Calculated properties

Calculations on ordered NiGe0.5Si0.5 [No. 26] with DFT-LDA (remark: doubtful: it includes the strain energy of another functional's geometry) yield a heat of formation of -0.46 eV per atom.